SnGe (No. 44), +2% biaxial strain in the (010) plane / r2SCAN / lattice constant a: 4.408 Å / lattice constant b: 4.280 Å / lattice constant c: 31.40 Å / density: 5.364 g/cm³ / mean distance to the nearest neighbour: 2.643 Å / shortest distance from Ge to its first shell of neighbours: 2.552 Å
InScO3 (No. 194) / PBE / lattice constant a: 3.519 Å / lattice constant c: 12.43 Å / density: 5.175 g/cm³ / mean distance to the nearest neighbour: 2.132 Å